First-principles data

clean Si(100)-p(2×2) with buckled dimers, band of the skeletal bend at N bonded to two C and Si (mixed with the motion of the slab's own bonds; the higher in wavenumber of 2 such; one mode per cell) at the reacting site after the step Hf(NEtMe)4 → Hf(NEtMe)3* + NEtMe*, lateral cell size 1.2 nm²; DFT-PBEsol (remark: not checked against measurements; the product may have lower forms; less sure, as it couples to atoms that were held; rough, from few k-points); IR band intensity per simulation cell (sum over both field directions parallel to the surface): 1.4 km/mol